{"compound": "cubic La2Hf2O7(110)/rhombohedral TiNb3O6(10-11) stack", "method": "r2SCAN+rVV10", "work of separation [J m-2]": 1.35, "minimum distance across the interface d_min [angstrom]": 1.74, "interfacial dipole [eV]": -1.29}
{"compound": "amorphous ZrO2 with a crystalline Tc3Ru overlayer, interfacial oxygen 7 nm⁻²", "method": "r²SCAN", "remark": "a learned potential made the glass; this method failed its lab check", "effective work function [eV]": 5.003}
{"compound": "Cu on diamond(001)", "method": "r2SCAN with HSE06 band edges", "remark": "this method failed its lab check", "electron barrier height [eV]": 4.17, "hole barrier height [eV]": 1.13, "experimental value": "Cu on C (diamond): Schottky barrier for holes = 1.5 eV (film, (100) face, 298 to 973 K, B-doped about 1e17 cm-3, I-V thermionic emission fit)"}
{"compound": "cubic AlAs(110) on a cubic InP(110) substrate", "method": "r2SCAN+rVV10 with HSE06 band edges", "remark": "this method missed its lab check", "CBO (film − the substrate) [eV]": 0.39}
{"compound": "Li on GaAs(100)", "method": "r2SCAN with HSE06 band edges", "remark": "this method failed a lab check: a barrier's change between two contacts on one III–V crystal; this method failed a lab check: a barrier's change between two nitrides or other such compounds on Si or Ge", "electron barrier height [eV]": 0.00, "hole barrier height [eV]": 1.22}
{"compound": "TiSi2 on BeTe(001)", "method": "r²SCAN", "interface energy [J m-2]": 1.28}
{"compound": "P in place of Si at the interface of PtSi(110) on Si(111)", "system": "1.3×10¹⁴ per cm²", "method": "r²SCAN", "remark": "an idealized interface; this method failed its lab check", "energy at the Si site in bulk PtSi relative to the main interface site [eV]": 1.12}
{"compound": "AlxGa1−xN (x = 0.125)/InxGa1−xN (x = 0.125), pseudomorphic on ZnO(0001)", "method": "HSE06 + SOC", "remark": "this method failed a lab check: barrier for holes", "VBO (first layer − the second layer) [eV]": -0.124}